formula, space group, system, measured, functional, remark, result
hexagonal WMoSe4 (tungsten molybdenum selenide), "P-6m2, hexagonal", biaxially strained by +1% in the (0001) plane, -, PBE+D3(BJ), -, mean electron effective mass 0.53 m_e
ZnIn2Te4, I-4, -1.6% biaxial strain in the (001) plane, unstrained ZnIn2Te4 (I-4): smallest direct gap = 1.87 eV (reflectivity), PBE+D3, -, computed smallest direct gap 0.809 eV
orthorhombic SrInVO4 (strontium indium vanadium oxide), "Pnma, orthorhombic", -, -, r²SCAN, -, largest spin moment on one atom 1.910 μB
hexagonal HfSi (hafnium monosilicide), "P6_3/mmc, hexagonal", initially wurtzite, -, PBE, -, density of states within about 0.4 eV of the Fermi level 0.228 states/eV per atom; energy relative to the Cmmm structure 304.1 meV/atom
cubic SrZrO3 (SZO), "Pm-3m, cubic", same cell size and shape as SrTiO3, -, PBE, -, computed smallest direct gap 3.624 eV
BeBrCl, Ima2, -2% uniaxial strain along [001], -, revPBE+D3(BJ), -, computed band gap 5.96 eV
Sn2GeC, I212121, +1.2% biaxial strain in the (001) plane, -, PET-OMAD-S (machine-learned potential), -, "energy relative to the unstrained cell 1.711 meV/atom; mean in-plane stress, positive in tension 1.107 GPa"
monoclinic LiAlBiNbO6, "Pm, monoclinic", -, -, CHGNet 0.3.0 (machine-learned potential), doubtful: it relaxed to a cell whose proportions differ from the given one's by over 8%, shear modulus (Hill average) 30.38 GPa; Young's modulus (Hill average) 78.70 GPa; Poisson's ratio (Hill average) 0.295; longitudinal speed of sound in a polycrystal 4.307 km/s; transverse speed of sound in a polycrystal 2.321 km/s; elastic Debye temperature 330.5 K
trigonal Nb2CoCuSn2 intermetallic, "P3m1, trigonal", +4.5% uniaxial deformation along [1-100], -, PET-OMat-S (machine-learned potential), -, "energy relative to the unstrained cell 15.73 meV/atom; uniaxial stress, positive in tension 1.834 GPa"
ilmenite-type sodium bismuthate, -, under 4.5 GPa pressure, -, HSE06@PBE, -, computed smallest direct gap 2.714 eV
orthorhombic Ba3ZrTi2O9 (barium zirconium titanium oxide), "Amm2, orthorhombic", "(001)-plane biaxial strain: +2%, cell clamped out of plane", -, HSE06+D3(BJ)-ATM, -, computed smallest direct gap 3.925 eV
Sn4C3Ge, P-43m, -, -, r²SCAN+rVV10, doubtful: it includes the strain energy of another functional's geometry, formation energy 0.74 eV/atom
orthorhombic CaMgAsI, "Pmm2, orthorhombic", -, -, PBEsol, -, mean electron effective mass 0.20 m_e
spiroffite-type Co2Te3O8, -, -, -, PBE+U, -, net magnetic moment 0.00 μB/atom
orthorhombic HfZrO4 (HZO), "Pmmn, orthorhombic", -, -, SevenNet-l3i5 (machine-learned potential), -, volume 11.5 Å³/atom
tetragonal BaCdBiF (barium cadmium bismuth fluoride), "P4/nmm, tetragonal", -, -, PBE0@PBE, -, computed band gap 1.43 eV